Computed values

Task: estimate the hybrid DFT (HSE06) result for Al₂GaInN₄ in Pmm2.
Answer: theoretical electronic band gap 3.00 eV

Q: What does PET-MAD-S 1.6 (machine-learned potential) give for rhombohedral double perovskite Ba₂BiO₆Ta (external pressure of 5 GPa)?
A: The cell volume per atom is 15.2 A^3/atom.

Q: What does DFT-PBEsol give for TlNbO4 in P2/c?
A: The static k value is 26.7.

Task: estimate the PET-OMat-S (machine-learned potential) result for Ag₃Al₂La in P6/mmm.
Answer: formation enthalpy -0.29 eV/atom

Task: estimate the DFT-PBEsol result for Mg₃STe₂ in P-3m1 (+1% (10-10) biaxial strain).
Answer: cell volume per atom 23.2 A^3/atom

Task: estimate the hybrid DFT (HSE06) result for SrCaAgP in F-43m.
Answer: theoretical electronic band gap 0.26 eV

Q: What does hybrid DFT (HSE06) give for O₆SeSrZr in P312?
A: The theoretical lowest direct bandgap is 3.863 eV.

Task: estimate the LDA (VWN) result for Ir2SnPb3 in Pn-3m (remark: doubtful: it includes the strain energy of another functional's geometry).
Answer: alloy formation enthalpy from the Fm-3m parent compounds IrSn₂ and IrPb₂ 20.58 meV atom⁻¹